DFT results

formula  method  remark  length of the breaking Zr-I bond in the transition state [angstrom]  Al-I separation at the saddle point for the nascent bond [angstrom]  magnitude of the imaginary vibrational wavenumber at the saddle point, slab kept rigid [cm⁻¹]  net atomic Bader charges summed over the adsorbate in the transition state [e]  ZPE correction to the forward barrier [eV]
Al(CH3CH(CH2)CH3)2(ads) + ZrI4(ads) → Al(CH3CH(CH2)CH3)2I(ads) + ZrI3(ads) on Al-terminated D0₂₃-ZrAl3(110)  rev-vdW-DF2  close to its periodic image, so may depend on the cell's size  4.83  3.11  13  -1.23  -0.03